At the HSE06 hybrid DFT level, Sc on Hf's site near the interface of monoclinic HfO2(001) on amorphous SiO2 (1.1 Å into the monoclinic HfO2 from interface 2, at a site bonded to 7 O) (remark: one site in one model; a metastable level; involves a charge at which the stack's own anions bond to each other; this method missed its lab check) shows a Fermi level above the monoclinic HfO2 VBM at which charge states +1 and 0 have equal formation energy of 1.28 eV, a (+1/0) charge transition level below the CBM of monoclinic HfO2 of 4.40 eV, a (+1/0) charge transition level above the a-SiO2 VBM of 1.89 eV and an E_CBM(a-SiO2) − ε(+1/0) of 5.59 eV.